We ran r²SCAN on Au2Cu2InSb (I4mm) and found that its calculated bandgap energy is 0.00 eV.

We ran r2SCAN+rVV10 on MgAgN (Pnma) and found that its N(E) within ~0.4 eV of EF is 0.141 states/eV per atom.

We ran LAK on BSb3As4 (Amm2) and found that its calculated bandgap energy is 0.00 eV.

We ran GGA-PBEsol on BiSb (R3m) and found that its volume per atom is 33.7 Å³/atom.